When AgPt (P4/mmm) is calculated with DFT (PBE), the volume is 16.5 Å^3/atom.